Calculated properties

r2SCAN predicts that Ni6SbTe2 (I4mm) has a lattice constant a of 3.796 Å, a lattice constant c of 18.93 Å, a density of 8.877 g/cm³, a mean distance to the nearest neighbour of 2.527 Å and a shortest distance between two atoms of 2.476 Å.

HSE06 gives Cs2Rb2Ag3AuS2Se2 (P1) a mean distance to the nearest neighbour of 2.733 Å, a lattice constant a of 7.796 Å, a lattice constant b of 7.799 Å, a lattice constant c of 8.197 Å, a mean distance from Ag to its 4 nearest neighbours of 2.636 Å and a mean distance from Au to its 4 nearest neighbours of 2.623 Å.

HSE06 gives the intermetallic Y2Cu2Ga(100) surface (Immm) (6.2 Å film) a work function of 3.51 eV.

BEEF-vdW predicts that a (110) slab of intermetallic VMnAl2 (about 12 Å thick) (remark: doubtful) has a work function of 4.76 eV.